As2 Pt1 U1 (P4/nmm, No. 129)
functional: r2SCAN meta-GGA
DOS near EF (about ±0.2 eV): 0.832 states/eV per atom
degree of spin polarisation around EF: 44.54 %
maximum local spin moment: 1.940 Bohr magnetons